Computed values

| Crystal | Case | Functional | Remark | ΔE_B(Ga 2p) with respect to the pristine-film Ga average [eV] |
|---|---|---|---|---|
| amorphous Ga-Zn oxide (Ga:Zn = 2:1) | Ga atom (neighbours O at 1.85, 1.88 and 1.92 Å; H at 1.59 Å; nearest metal Ga at 3.16 Å; 1.59 Å from the defect) at an O vacancy holding one H (charge +1; as H on metal; the missing O was bonded to 2 Ga and 1 Zn; nearest metals Ga at 1.6 Å, Zn at 2.4 Å, Ga at 2.4 Å, Ga at 3.1 Å and Ga at 3.1 Å) | HSE06 ΔSCF on r²SCAN geometries | not checked against measurements; a learned potential made the glass; without the cell's charged background, about 0.2 eV higher per unit of positive charge | 0.57 |